Calculated properties

* tetragonal LuNiBC (P4/nmm), r2SCAN-relaxed structure: DFT-PBEsol product ρλ of resistivity and mean free path (constant mean free path, along a) 24.0 ×10⁻¹⁶ Ω m², product ρλ of resistivity and mean free path (constant mean free path, along c) 18.4 ×10⁻¹⁶ Ω m², product ρλ of resistivity and mean free path (constant mean free path, from the conductivity's mean over directions) 21.8 ×10⁻¹⁶ Ω m²
* L12 Al₃Sc, Cd-on-Sc substitution: RPBE (remark: not checked against measurements) relaxation volume 7.3 Å³, slope of the formation energy with tensile biaxial strain in the (001) plane -59 meV/%, slope of the formation energy with tensile strain under uniaxial stress along [100] -24 meV/%
* ZrCl4 adsorbed on Si0.5Ge0.5(100)-(2×1), with one H on each dimer atom, coverage 0.82 per nm², intact: rev-vdW-DF2//r2SCAN+rVV10 (remark: not checked against measurements; one random arrangement of the alloy) adsorption energy (negative if bound) -0.46 eV
* cubic Al (Fm-3m), F interstitial, most stable position, F coordination: 4 Al, F source: F₂(g): PBEsol on rescaled r2SCAN geometries (remark: not checked against measurements) solution energy (without zero-point energy) -2.12 eV, solution energy (with zero-point energy from r2SCAN) -2.11 eV
* amorphous SiO2 with 4.1 OH per nm², etch step (*O)2SiF2 + CH2F2(g) → (*O)SiF3 + *OCH2F (CH2F2 breaking the Si-O back bond; once the site has reacted with 1 HF), at the Si that starts bonded to F at 1.57, F at 1.58, O at 1.60 and O at 1.61 Å, whose 1.61 Å bond breaks, 1.45 nm² cell: transition-state theory on RPBE//r2SCAN+rVV10 (remark: r2SCAN+rVV10 missed its lab check on barriers; one patch of a glass that a learned potential made; one site of one small amorphous model; the surface is metastable, as it has a lower form) log10 of the rate of crossing the barrier in s⁻¹ (from the gas at 1 Torr, per free site, 25 °C) -42.9, log10 of the rate of crossing the barrier in s⁻¹ (from the gas at 1 Torr, per free site, 250 °C) -23.9, log10 of the rate of crossing the barrier in s⁻¹ (from the gas at 1 Torr, per free site, 600 °C) -13.6
* amorphous InGaZnO4 of low density (5.53 g/cm³), O atom (neighbours Ga at 1.83 Å (which has 5 O), Zn at 1.90 Å (4 O), Zn at 1.91 Å (4 O)), defect-free, quenched sample 7: LAK ΔSCF on r2SCAN geometries (remark: not checked against measurements; a learned potential made the glass) core-level O 1s binding-energy shift (relative to its element's mean in the defect-free film) -0.27 eV
* diamond cubic Si (Fd-3m), B on Si's site next to interstitial Co, charge 0, spin 1, about C3v symmetry, nucleus: Co with 1 B at 2.17 Å and 9 Si at 2.44 to 2.79 Å, part of the defect and with the most spin: r2SCAN on HSE06 geometries net spin on the atom (in its Voronoi cell) 1.619 electrons
* Zn-site-doped InGaZnO₄ (R3m, Ti/(Ti + Zn) = 6.25 at.%, N_Ti = 7.7×10²⁰ cm⁻³), ordered uncharged dopants in a crystal with separate gallium and zinc layers, r2SCAN-optimized lattice of the undoped material, spin-orbit effects ignored: TASK on r2SCAN geometries (remark: the same calculation in HSE06 missed its lab check; the Fermi level is uncertain) Fermi level above the valence band edge 3.962 eV, rise of the absorption edge 1.325 eV
* gas-phase reaction Ru(acnac)3 → Ru(acnac)2 + acnac, acnac: 4-methylamino-3-penten-2-onato: a collision-limit estimate on r2SCAN-D4//PBE0-D3(BJ) (remark: not checked against measurements) log10 of an upper bound on the high-pressure rate constant in s⁻¹ (200 °C) -15.0, log10 of an upper bound on the high-pressure rate constant in s⁻¹ (300 °C) -8.6, log10 of an upper bound on the high-pressure rate constant in s⁻¹ (400 °C) -4.1
* fluorite-type CoSi2 (Fm-3m): DFT-r2SCAN lattice constant a 5.316 Å [lab value: a = 5.365 Å (cubic)]
* gas-phase dissociation SiMe3(OtBu) → SiMe3 + OtBu: B2GP-PLYP-D3(BJ)//ωB97X-D3(BJ) (remark: not checked against measurements) bond dissociation energy at 0 K 5.08 eV
* CH₃ adsorbed on Si-terminated tetragonal WSi₂(112), periodic surface cell of 1.24 square nanometres: rev-vdW-DF2 (remark: the surface itself rearranges) work function (6.4 per nm²) 3.95 eV, mean Bader charge per adsorbate (6.4 per nm²) -0.66 e, work function (8.0 per nm²) 3.88 eV, mean Bader charge per adsorbate (8.0 per nm²) -0.67 e, work function (9.6 per nm²) 3.96 eV, mean Bader charge per adsorbate (9.6 per nm²) -0.66 e
* gas-phase abstraction Ir(MeCp)(cod) + CH3 → Ir(cyclo[C(CH2)CHCHCHCH])(cod) + CH4, cod: 1,5-cyclooctadiene: ωB97X-D3(BJ) Hirshfeld charge on the Ir in the first product 0.20 e, C-H distance (new bond in the second product) 1.10 Å, C-H Mayer bond order (new bond in the second product) 1.00, Hirshfeld charge on the C in the second product -0.17 e
* β-Ga2O3 (C2/m), Ca on Ga's site, in its lowest form at each charge: DFT-HSE06 (remark: the supercell may bias an open shell's anisotropy; not checked against measurements) slope of the formation energy with tensile biaxial strain in the (001) plane (charge +1, Fermi level at the valence band top) -314 meV/%, slope of the formation energy with tensile strain under uniaxial stress along [100] (charge +1, Fermi level at the valence band top) -92 meV/%
* reaction CH₃CH₂OH* + F* → CH₃CH₂O* + HF* on the Ru(0001) surface: harmonic transition-state theory on optB88-vdW//rev-vdW-DF2 (remark: the same calculation in rev-vdW-DF2 missed its lab check on barriers) log10 of the backward rate constant in s⁻¹ (300 °C, per site at unit coverages) 11.4
* amorphous In-Ga-Zn-O (In:Ga:Zn = 2:1:3), O atom (of those within 4 Å) whose 1s level changes most at interstitial H (charge -1): LAK on r2SCAN geometries (remark: such values missed their lab check; a learned potential made the glass; some sites aren't minima in HSE06; some sites include a lasting rearrangement of the glass; most sites probably have a lower form) size of the quadrupole coupling C_Q of ¹⁷O (mean over 8 sites) 3.41 MHz, size of the quadrupole coupling C_Q of ¹⁷O (lowest of 8 sites) 1.74 MHz, size of the quadrupole coupling C_Q of ¹⁷O (highest of 8 sites) 5.12 MHz, scatter (1σ) of the size of the quadrupole coupling C_Q of ¹⁷O (over 8 sites) 1.16 MHz
* aqueous cleavage of the Si-O bond of Si(CH2CH2CF3)(OH)2-OSiH3 (a cluster model of a low-k film or a silane's monolayer) by F⁻, 3 extra explicit H2O, [etchant] = 1 M, associative pathway: ωB97M-V/SMD//B3LYP-D4 (remark: this method missed its lab check) electronic energy of the reactant complex relative to the separated reactants -60.3 kJ/mol, electronic energy of the first transition state relative to the separated reactants (Si-F forms) -40.8 kJ/mol, electronic energy of the intermediate relative to the separated reactants (adduct) -47.8 kJ/mol, electronic energy of the second transition state relative to the separated reactants (Si-O breaks) -22.0 kJ/mol, electronic energy of the product complex relative to the separated reactants -39.2 kJ/mol
* gas-phase dissociative electron attachment e⁻ + HfMe4 → HfMe3 + CH3⁻: r2SCAN-D4//ωB97X-D3(BJ) (remark: not checked against measurements) thermochemical threshold energy at 0 K 3.44 eV
* added Mo atom in a-Ru₇₀Ta₃₀, largest-void insertion with ionic relaxation, mean of the per-site values: DFT-r2SCAN (remark: not checked against measurements; a learned potential made the glass) solution energy (against bulk Mo) 0.29 eV
* interstitial H in amorphous In-Ga-Zn oxide (In:Ga:Zn = 1:4:1), 174-atom sample no. 6, Fermi level at the conduction band minimum, against ½H2: DD-PBE0 (remark: a learned potential made the glass; the activation energy is too high, to judge by measurements) lowest formation energy plus long-range migration barrier (charge +1) 1.32 eV
* cubic IrAl intermetallic (Pm-3m), one Cl atom captured by the Al monovacancy, Cl with 8 Ir and 6 Al neighbors, incl. vacancy formation, μ_Cl from HCl with H₂ released, μ_Al from pure Al: DFT-r2SCAN (remark: not checked against measurements; the real crystal is probably full of vacancies, unlike this ideal one) solution energy (without zero-point energy) 6.90 eV, solution energy (with zero-point energy) 6.89 eV
* Mo(N(CH3)2)2 adsorbed on Mo/N-terminated β-Mo2N(001): rev-vdW-DF2 (remark: this method missed its lab check) formation energy (against Mo(s), CH4(g), NH3(g) and H2(g)) 2.16 eV
* fluorinated α-Al₂O₃ (0001) surface with an F coverage of 15.3 nm⁻², ligand transfer F* + Si(CH3)4 → CH3* + SiF(CH3)3, which hands CH3 to a top Al atom (originally bonded to 3 O and 3 F), in-plane supercell area: 1.37 nm2: transition-state theory on r2SCAN+rVV10 (remark: this method missed its lab check on barriers; a surface atom is also pulled from its site) log10 of the rate constant of crossing the barrier in s⁻¹ (from the adsorbed state, 150 °C) -26.9, log10 of the rate constant of crossing the barrier in s⁻¹ (from the adsorbed state, 250 °C) -19.1, log10 of the rate constant of crossing the barrier in s⁻¹ (from the adsorbed state, 350 °C) -13.9
* (0001)-oriented wurtzite Zn₀.₆₇Mg₀.₃₃O between short-circuited titanium-terminated TiN(111) electrodes, monodomain film with 8 cation planes, chemically ordered with the minority cation in zigzag chains, lattice mismatch taken up by straining the rocksalt TiN: RPBE on r2SCAN+rVV10 geometries (remark: not checked against measurements; the electrode is strained by up to 6.1%; an interface reacted; carriers spilled into the film in r2SCAN+rVV10, so barriers and fields reflect a pinned band edge, not the interface) out-of-plane electric field in the film (negative if it opposes the polarization) 7.8 MV/cm